DFT results

At the harmonic transition-state theory on r2SCAN+rVV10//rev-vdW-DF2 level, the reaction RuO3* → RuO2* + O* on Ru(0001) precovered with 15.7 Si per nm² (1.02 nm² cell) (remark: the same calculation in rev-vdW-DF2 missed its lab check on clean surfaces' barriers; the barrier may be far too high, as the path may not begin at the reactant's lowest pose; the layer is metastable; only an estimate, as no saddle converged) shows a log10 of the reverse rate constant in s⁻¹ at 300 °C, per site at unit coverages of -1.0 and a log10 of the reactive sticking coefficient at 300 °C of 0.0. According to r2SCAN ΔSCF on r2SCAN+rVV10 geometries, an N atom (in C6H18N3Ti; bonded to 2 C and Ti, and to Mo of the surface; one of 2 alike) of the adsorbed product of the step Ti(NMe2)4 → Ti(NMe2)3* + NMe2* on pristine Mo(110) (adsorbate coverage of 0.89 per nm²) (remark: not checked against measurements; the product may have lower forms) has a ΔBE(N 1s) relative to N bound to 2 C and Ti in TDMAT vapor, with the surface's pre-adsorption work function φ added of 0.35 eV, an initial-state part of the N 1s shift (relative to N bonded to 2 C and Ti in gaseous Ti(NMe2)4, after adding the adsorbate-free surface's work function) of 2.42 eV and a final-state (screening) part of the N 1s shift (relative to N bonded to 2 C and Ti in gaseous Ti(NMe2)4, after adding the adsorbate-free surface's work function) of -2.07 eV. According to transition-state theory on HSE06-D3(BJ)//r2SCAN+rVV10, the reaction C5H13O2Si* + H* → C3H8 + C2H6O2Si* at a full inhibitor layer of trimethoxy(propyl)silane (bound by Si(nPr)(OMe)3 + H* → SiC5H13O2* + CH4O; 2.0 per nm²) on a-TiO2 (4.1 OH/nm²) (surface cell area 1.46 nm²) (remark: r2SCAN+rVV10 missed its lab check on layers' densities and losses; a higher saddle may lie on the way; one patch of a glass that a learned potential made; other bonds change too) has a forward Arrhenius activation energy at 250 °C of 1.95 eV, a lg(k_forward/s⁻¹) at 250 °C of -5.4 and a log10 kr (reverse reaction, kr in s⁻¹) at 250 °C of -6.9. According to harmonic transition-state theory on rev-vdW-DF2, the reaction Rh(acac)3* → Rh(CH3C(O)CHC(CH2)O)(acac)2* + H* on Rh(111) precovered with 23.5 B per nm² (1.57 nm² cell, acac: acetylacetonate) (remark: this method missed its lab check on clean surfaces' barriers; the surface itself rearranges; the layer has a lower arrangement that the search missed; the search may have missed a lower arrangement of the layer) has a log10 k_fwd (s⁻¹) at 200 °C of 4.3, a log10 k_fwd (s⁻¹) at 300 °C of 5.7 and a log10 k_fwd (s⁻¹) at 400 °C of 6.7. According to DFT-r2SCAN, O at an interstitial site in amorphous InGaZnO4 formed by cooling at 270 K/ps (at a site where it rests at charge 0 as a peroxide ion, with O bonded to Ga at 2.05 Å, and O bonded to Zn at 1.98 Å, In at 2.28 Å, In at 2.29 Å, Fermi level at the conduction band minimum, against ½O2) (remark: a learned potential made the glass; not checked against measurements, and a related check on crystals missed; a single hole may be bound too weakly; one site in one model; includes a lasting rearrangement of the glass; a lower form of another sort isn't counted) has a defect formation energy, q = -1 of 0.20 eV. At the HSE06-D3(BJ)//r2SCAN+rVV10 level, the etch step (*O)2SiF2 + CHF3(g) → (*O)SiF3 + *OCHF2 (CHF3 breaking the Si-O back bond; once the site has reacted with 1 HF) on a-SiO2 (4.1 OH/nm²) (reacting Si: initial d(Si-F) = 1.57, 1.58 Å, d(Si-O) = 1.60, 1.61 Å, 1.61 Å bond broken, 1.45 nm² supercell) (remark: r2SCAN+rVV10 missed its lab check on barriers; one patch of a glass that a learned potential made; one site of one small amorphous model; the saddle may be that of another motion; the surface is metastable, as it has a lower form) shows an activation barrier relative to the adsorbed reactants of 2.61 eV, a TS energy relative to isolated reactants of 2.28 eV, an activation energy of the reverse reaction of 2.55 eV and an overall Ea (max. rise from any state to a later state) of 2.61 eV. According to HSE06 on r2SCAN geometries, a Zn atom (bonded to 4 O; 2.77 Å from the defect) at an O vacancy holding one H (charge +1; as H on metal; the missing O was bonded to 2 In and 2 Zn; nearest metals In at 1.9 Å, Zn at 2.5 Å, In at 2.6 Å, Zn at 3.0 Å and Zn at 3.4 Å) in amorphous indium gallium zinc oxide with an atomic ratio of In:Ga:Zn = 1:1:2 (remark: such values missed their lab check; a learned potential made the glass) has a ⁶⁷Zn NMR quadrupolar coupling parameter C_Q of -33.9 MHz. At the r2SCAN+rVV10 level, an N atom (in C6H16NSi; bonded to 2 C and Si) of reacted SiH3(NiPr2) (split into C6H16NSi (on O) and H (on Hf)) on bare monoclinic HfO2(-111) (coverage 0.76 per nm²) (remark: other products may be lower) shows a distance from N to its nearest bonded C neighbour of 1.48 angstrom, a longest N–C bond of 1.49 angstrom, a N-Si bond distance of 1.73 angstrom and a height h above the top non-H atom of the adsorbate-free slab of 2.2 angstrom. At the HSE06 (partly with r2SCAN force constants) + T-matrix and Boltzmann transport level, Zr substituting for Zn in wurtzite ZnO (+2 charge state, 1 × 10²⁰ defects per cm³, excluding scattering by free carriers, isotropic average) (remark: the same calculation in r2SCAN missed its lab check on dopants that give free carriers; the defect's scattering is probably a little low; the change in the bonds probably reaches beyond the atoms calculated) shows a phonon thermal conductivity degradation (T = 300 K) of 38 % and an extra thermal resistivity at T = 300 K of 11 m K/kW. At the harmonic transition-state theory on optB88-vdW//rev-vdW-DF2 level, the decomposition of surface-bound CF2 to surface-bound CF and fluorine adatom on Cu(111) (remark: the same calculation in rev-vdW-DF2 missed its lab check on barriers) shows a log10 k_fwd (s⁻¹) at 200 °C of 6.3, a log10 k_fwd (s⁻¹) at 300 °C of 7.5, a log10 k_fwd (s⁻¹) at 400 °C of 8.4 and a log10 of the reverse rate constant in s⁻¹ at 300 °C, per site at unit coverages of 4.8. According to CCSD(T)//ωB97X-D3(BJ), the gas-phase dissociative ionization e⁻ + AsF2Br → AsFBr⁺ + F + 2 e⁻ (remark: not checked against measurements) has a reaction threshold energy from thermochemistry at 0 K of 13.37 eV. According to DFT-PBEsol, Sc-doped m-ZrO2 (P21/c), 18.8 cat% Sc, with 4.69% compensating O vacancies (no applied stress, one SQS realization with cell contents Zr26Sc6O61) has a ⟨ε^S⟩, static relative permittivity of 19.4, a smallest principal component of the clamped static dielectric tensor of 16.8, an intermediate principal value of the clamped static dielectric tensor of 19.9 and a maximum principal static dielectric constant, strain-clamped of 21.6. At the DFT-HSE06 level, W substituting for Ge in argutite (GeO2) (lowest-energy configuration for each charge state) (remark: the supercell may bias an open shell's anisotropy; not checked against measurements) shows a linear strain dependence of the formation energy under in-plane biaxial tension on (001), defect charge +1, Fermi level pinned at the valence band edge of -50 meV/% and a slope of defect formation energy vs. tensile strain, uniaxial stress along [100], charge +1, Fermi level at the valence band edge of -14 meV/%. At the DFT-r2SCAN level, an O atom (bonded to 1 In and 3 Zn; 3.33 Å from the defect) at interstitial H (charge +1; as a hydroxyl; nearest metals Zn at 2.2 Å, Ga at 2.5 Å, Ga at 2.8 Å, Zn at 2.8 Å and In at 3.0 Å) in amorphous indium gallium zinc oxide with an atomic ratio of In:Ga:Zn = 3:1:2 (remark: not checked against measurements; a learned potential made the glass; without the cell's charged background, about 0.2 eV higher per unit of positive charge; with the core hole its sign may differ) shows an O 1s XPS binding energy shift (initial-state approximation) referenced to the mean of all O sites in the defect-free film of 0.32 eV and an initial-state O 1s core-level binding energy shift relative to the same atom in the defect-free structure of 0.15 eV. According to r2SCAN+rVV10, a free-standing (101) film of 8 cation layers cut from polar orthorhombic (Pca21) ZrO2 (polar axis c, at -1.5% biaxial strain, bare, faces named by its polarization as cut) (remark: not checked against measurements; the film left that phase as it relaxed, and what it became depends on the search) has a ⟨M–O⟩ bond length of 2-coordinated O at the negative polar (P⁻) termination of 2.05 angstrom, a mean net atomic charge from Bader analysis for oxygen bonded to 2 cations on the face at the negative end of the polarisation of -1.27 e, a ⟨M–O⟩ bond length of 3-coordinated O at the negative polar (P⁻) termination of 2.12 angstrom and a mean net atomic charge from Bader analysis for oxygen bonded to 3 cations on the face at the negative end of the polarisation of -1.31 e. According to PBEsol + Boltzmann transport with a constant relaxation time, CrB-type YSi (at the r2SCAN equilibrium geometry, lattice constants ordered c < a < b) (remark: the same calculation in r2SCAN missed its lab check on Hall coefficients for a constant mean free path; so anisotropic that a polycrystal's value can lie far from the mean) has an ordinary low-field Hall coefficient RH for B ∥ a at 295 K (negative for electrons) of 0.884 ×10⁻¹⁰ m³/C, an ordinary low-field Hall coefficient RH for B ∥ b at 295 K (negative for electrons) of 6.20 ×10⁻¹⁰ m³/C, an ordinary part of the weak-field Hall coefficient at 295 K for H//c (RH < 0 if electron-like) of 4.33 ×10⁻¹⁰ m³/C and a directionally averaged low-field Hall coefficient R0 at T = 295 K of 3.81 ×10⁻¹⁰ m³/C. At the scalar-relativistic Hartree-Fock level, an isolated pair of neutral V and Ir atoms (lowest electronic state found, spin-unrestricted) (remark: unlike r2SCAN's) shows a difference between the numbers of majority- and minority-spin electrons at 0.35 Å of 0.00 and a difference between the numbers of majority- and minority-spin electrons at 0.45 Å of 4. According to rev-vdW-DF2//r2SCAN+rVV10, the reaction N-H* + MoCl5 → N-MoCl4* + HCl at a full inhibitor layer of acetylacetone (enol) (bound by Hacac + NH2* → C5H7O2* + NH3; 3.4 per nm²), less one molecule per cell, on a-Si3N4 with an areal density of 4.3 per nm² for NH2 and 4.3 per nm² for NH (surface cell area 1.16 nm²) (remark: not checked against measurements; its edge-sharing tetrahedra may be unusually reactive; one patch of a glass that a learned potential made; the slab has a lower form) has a ΔE_rxn (separated reactants → separated products) of -0.21 eV. According to DFT-r2SCAN, aluminum interstitial in amorphous Si2N2O (charge: 0, configurational average over supercells) (remark: a learned potential made the glass; a saddle is unconfirmed; charge or spin leaves the guest in some cells) has a Bader charge of Al at the migration saddle point of 2.16 e, a transition-state total magnetic moment for migration of 1 Bohr magnetons, a d_min(Al–X), X = any atom, migration saddle point of 1.78 angstrom and a deformation energy of the glass at the diffusion transition state of 8.92 eV. At the ωB97M-V//ωB97X-D3(BJ) level, the gas-phase reaction e + IrH2F → IrH2 + F⁺ + 2e (remark: not checked against measurements) shows a reaction threshold energy from thermochemistry at 0 K of 21.49 eV. At the ωB97M-V/C-PCM//B3LYP-D4 level, the aqueous cleavage of the Si-O bond of SiF2-O in the ring SiF2O(SiH2O)3 (a cluster model of SiO2) by water (3 additional explicit water molecules, pure water, associative pathway, not the lowest one found) (remark: this method missed its lab check) shows a Gibbs free energy barrier at 25 °C (largest rise from the reactants or any preceding minimum) of 52.1 kJ/mol. According to r2SCAN+rVV10, the etch step (*Si)2(*SiF)SiF + HF(g) → (*Si)2SiF2 + *SiHF (HF breaking the Si-Si dimer bond; biaxially strained by -2%) on Si(100)-(2×1), with one F on each dimer atom (1.14 nm² cell) has a Si–F distance of the newly created bond at the product geometry of 1.59 angstrom and a Si–H distance of the newly created bond at the product geometry of 1.47 angstrom. According to r2SCAN+rVV10//rev-vdW-DF2, the reaction RuF5* + AlCl3* → AlCl3F* + RuF4* on Al-terminated RuAl(100) (remark: this method puts whole depositions too far uphill) has a reaction energy for separately adsorbed reactants and products of -2.33 eV. At the r2SCAN-D4//ωB97X-D3(BJ) level, the gas-phase dissociative electron attachment e⁻ + HfCl3(NMe2) → HfCl3 + NMe2⁻ (remark: not checked against measurements) shows a reaction threshold energy from thermochemistry at 0 K of 3.62 eV.